Computed values

- TaZn3 (P-6m2): PBEsol density of states N(E) averaged over approximately EF ± 0.2 eV 0.514 states/eV per atom, ⟨vF⟩ 5.384 10⁵ m/s, isotropic shear modulus μ (Hill approximation) 40.17 GPa, Young's modulus (Voigt–Reuss–Hill average) 108.6 GPa, C11 162.4 GPa, C12 125.4 GPa
- TiSi2-type titanium digermanide: LDA (remark: without LO-TO splitting) top zone-centre optical mode 322 1/cm
- Co2NiGe2 (R3m): AM05 density of states N(E) averaged over approximately EF ± 0.2 eV 0.496 states/eV per atom
- gallium arsenate (GaAsO₄) (I-4, #82): PBEsol compression modulus 24 GPa